Calculated properties

At the revTPSS level, a two-dimensional (2D) nanosheet of indium aluminum gallium selenide (In3Al2GaSe6) (remark: doubtful) shows an ionization potential (IP) of 6.02 eV. At the PET-OMat-S (machine-learned potential) level, Y3Si2I in P-3m1 shows a cell volume per atom of 27.7 Å³ per atom. At the DFT-PBEsol level, a neutral Se vacancy in chalcopyrite CuGaSe2 in I-42d (32-atom cell) shows a mean outward displacement of first-shell atoms from the defect site of 0.064 Å and a largest displacement of a host atom of 0.640 Å. At the HSEsol level, Ge_Sb (site 1 of 2) in Y4Sb2S3 in P-6m2 (25% Ge-doped) (remark: doubtful) shows a total spin moment per cell of 0.012 μB and a largest atomic spin magnetic moment of 0.004 μB. According to WC, a (110) slab of CoNiAl2 intermetallic in P4/mmm (6.1 Å thick film) (remark: doubtful: it includes the strain energy of another functional's geometry) has a surface energy per unit area of 2.01 J m⁻². According to HSEsol, Ti_Sc in MgScSe2I in I-4m2 (substitution level 1/5) has a calculated energy gap between occupied and unoccupied states of 2.037 eV, a total spin moment per cell of 1 μB and a largest atomic spin magnetic moment of 0.900 μB. At the DFT-PBE level, ordered HgS0.125Se0.125Te0.75 in Pmm2 shows a formation energy of -0.14 eV per atom. At the PET-MAD-S 1.6 (machine-learned potential) level, CsScBrCl2 in P4/mmm shows a Hill-averaged shear modulus GH of 19.52 GPa, an isotropic Young's modulus in the Voigt–Reuss–Hill (VRH) scheme of 49.28 GPa and a frequency of the highest optical mode at Γ in the computed cell of 286.1 cm^-1. At the DFT-PBE level, ordered Ga0.5Al0.5 in Cm shows a density of states N(E) averaged over approximately EF ± 0.2 eV of 0.389 states/eV per atom. At the DFT-PBEsol level, a slab cut parallel to the (0001) plane of Ru (~8 Å thick, outermost Ru replaced by Fe) shows a vacuum work function of 4.58 eV. According to PBE0@PBE, the (001) surface of ZrGeO4 in I41/a (7.9 Å film) has an ionization potential (IP) of 9.20 eV. According to DFT-PBE, a (100) slab of Pt2Mo-type VNi2 in Immm (6.2 Å thick film) (remark: doubtful: it includes the strain energy of another functional's geometry) has a surface energy per unit area of 2.84 J m⁻².